Simulation summary

Q: What does r2SCAN+rVV10 give for Lu-doped m-ZrO₂ (P21/c), 6.25 cat% Lu, with 1.56% compensating O vacancies (polar-phase (001) in-plane lattice, ε∥ = 0%, this phase in its lowest-energy epitaxial orientation, single quasirandom Zr₃₀Lu₂O₆₃ supercell) (remark: not checked against measurements)?
A: The ΔE relative to the polar Pca2_1 film is -24.9 meV per formula unit.

Task: estimate the PBEsol result for non-polar orthorhombic (Pbcn) HfO2 with Ti on 6.25% of the cation sites (clamped to the polar phase's (001) plane at 0% biaxial strain, in its own lowest orientation, one quasi-random Hf30Ti2O64 cell) (remark: not checked against measurements).
Answer: ΔE relative to the polar Pca2_1 film 62.0 meV per formula unit

Q: What does PBEsol give for antipolar orthorhombic (Pbca) ZrO2 with La on 6.25% of the cation sites and Ta on 6.25% of the cation sites (clamped to the polar phase's (001) plane at -2% biaxial strain, in its own lowest orientation, one quasi-random Zr28La2Ta2O64 cell) (remark: not checked against measurements)?
A: The ΔE relative to the polar Pca2_1 film is -38.1 meV per formula unit.

Task: estimate the HSE06 on r2SCAN+rVV10 geometries result for Sr:Hf₀.₅Zr₀.₅O₂ in the antipolar Pbca phase, 3.12 cation% Sr, with compensating V_O on 1.56% of O sites (polar-phase (111) in-plane lattice, ε∥ = -3%, this phase in its lowest-energy epitaxial orientation, single quasirandom Zr₁₆Hf₁₅SrO₆₃ supercell) (remark: not checked against measurements).
Answer: ΔE relative to the polar Pca2_1 film -25.2 meV per formula unit

Task: estimate the HSE06 on r2SCAN+rVV10 geometries result for Sc-doped, O-deficient tetragonal HfO₂ (P42/nmc) with Sc on 6.25% of cation sites and compensating vacancies on 1.56% of O sites (polar-phase (001) in-plane lattice, ε∥ = -1%, this phase in its lowest-energy epitaxial orientation, single quasirandom Hf₃₀Sc₂O₆₃ supercell) (remark: the same calculation in r2SCAN+rVV10 missed its lab check).
Answer: ΔE relative to the polar Pca2_1 film 54.4 meV per formula unit

Task: estimate the HSE06 on r2SCAN+rVV10 geometries result for tetragonal (P42/nmc) Hf0.5Zr0.5O2 with Ba on 3.12% of the cation sites and compensating vacancies on 1.56% of the O sites (clamped to the polar phase's (001) plane at -1% biaxial strain, in its own lowest orientation, one quasi-random Zr16Hf15BaO63 cell) (remark: the same calculation in r2SCAN+rVV10 missed its lab check; the tetragonal cell is distorted, and is tetragonal only on average).
Answer: ΔE relative to the polar Pca2_1 film 49.2 meV per formula unit

Q: What does LDA give for La-doped m-HfO₂ (P21/c), 6.25 cat% La, with 1.56% compensating O vacancies (polar-phase (001) in-plane lattice, ε∥ = +2%, this phase in its lowest-energy epitaxial orientation, single quasirandom Hf₃₀La₂O₆₃ supercell) (remark: not checked against measurements)?
A: The ΔE relative to the polar Pca2_1 film is -47.9 meV per formula unit.

Task: estimate the PBEsol result for Al,Ta-codoped polar orthorhombic HfO₂ (Pca2₁) with 6.25% Al and 6.25% Ta on the cation sites (polar-phase (001) in-plane lattice, ε∥ = 0%, this phase in its lowest-energy epitaxial orientation, single quasirandom Hf₂₈Al₂Ta₂O₆₄ supercell) (remark: not checked against measurements).
Answer: ΔE relative to the polar Pca2_1 film 0.0 meV per formula unit

Task: estimate the LDA result for Ga-doped m-Hf₀.₅Zr₀.₅O₂ (P21/c), 12.5 cat% Ga, with 3.12% compensating O vacancies (polar-phase (111) in-plane lattice, ε∥ = 0%, this phase in its lowest-energy epitaxial orientation, single quasirandom Hf₁₄Zr₁₄Ga₄O₆₂ supercell) (remark: not checked against measurements; the monoclinic phase is strongly distorted).
Answer: ΔE relative to the polar Pca2_1 film 32.8 meV per formula unit

Q: What does LDA give for Hf₀.₅Zr₀.₅O₂ in the monoclinic P21/c phase (polar-phase (011) in-plane lattice, ε∥ = 0%, this phase in its lowest-energy epitaxial orientation, single quasirandom Hf₁₆Zr₁₆O₆₄ supercell) (remark: not checked against measurements)?
A: The ΔE relative to the polar Pca2_1 film is 70.6 meV per formula unit.

Task: estimate the LDA result for Y-doped, O-deficient tetragonal HfO₂ (P42/nmc) with Y on 6.25% of cation sites and compensating vacancies on 1.56% of O sites (polar-phase (111) in-plane lattice, ε∥ = +1%, this phase in its lowest-energy epitaxial orientation, single quasirandom Hf₃₀Y₂O₆₃ supercell) (remark: the same calculation in r2SCAN+rVV10 missed its lab check; the tetragonal cell is distorted, and is tetragonal only on average).
Answer: ΔE relative to the polar Pca2_1 film 22.6 meV per formula unit

Q: What does LDA give for antipolar orthorhombic (Pbca) Hf₀.₅Zr₀.₅O₂ co-doped with 6.25 cat.% Y and 6.25 cat.% Ta (polar-phase (001) in-plane lattice, ε∥ = 0%, this phase in its lowest-energy epitaxial orientation, single quasirandom Hf₁₄Zr₁₄Y₂Ta₂O₆₄ supercell) (remark: not checked against measurements)?
A: The ΔE relative to the polar Pca2_1 film is -15.1 meV per formula unit.

Q: What does HSE06 on r2SCAN+rVV10 geometries give for Ca:HfO₂ in the antipolar Pbca phase, 6.25 cation% Ca, with compensating V_O on 3.12% of O sites (polar-phase (111) in-plane lattice, ε∥ = 0%, this phase in its lowest-energy epitaxial orientation, single quasirandom Hf₃₀Ca₂O₆₂ supercell) (remark: not checked against measurements)?
A: The ΔE relative to the polar Pca2_1 film is -15.0 meV per formula unit.

Q: What does r2SCAN give for antipolar orthorhombic (Pbca) ZrO2 with Ce on 6.25% of the cation sites (clamped to the polar phase's (001) plane at +3% biaxial strain, in its own lowest orientation, one quasi-random Zr30Ce2O64 cell) (remark: not checked against measurements)?
A: The ΔE relative to the polar Pca2_1 film is -6.2 meV per formula unit.

Q: What does r2SCAN give for tetragonal P42/nmc ZrO₂ with Sn substituting 6.25% of the cations (polar-phase (111) in-plane lattice, ε∥ = +2%, this phase in its lowest-energy epitaxial orientation, single quasirandom Zr₃₀Sn₂O₆₄ supercell) (remark: the same calculation in r2SCAN+rVV10 missed its lab check; the tetragonal cell is distorted, and is tetragonal only on average)?
A: The ΔE relative to the polar Pca2_1 film is 12.5 meV per formula unit.

Task: estimate the HSE06 on r2SCAN+rVV10 geometries result for HfO₂ in the orthorhombic Pbcn structure with 6.25% Al and 6.25% Nb substitution on the cation sublattice (polar-phase (001) in-plane lattice, ε∥ = -2%, this phase in its lowest-energy epitaxial orientation, single quasirandom Hf₂₈Al₂Nb₂O₆₄ supercell) (remark: not checked against measurements).
Answer: ΔE relative to the polar Pca2_1 film -77.0 meV per formula unit